1. Sn(SO4)(SeO4) (P-3): r²SCAN+rVV10 net magnetic moment 0.0 μB/atom
2. Ga3Al4SbAs6 (R3), (21-34) surface: DFT-r2SCAN surface energy 0.8 J/m2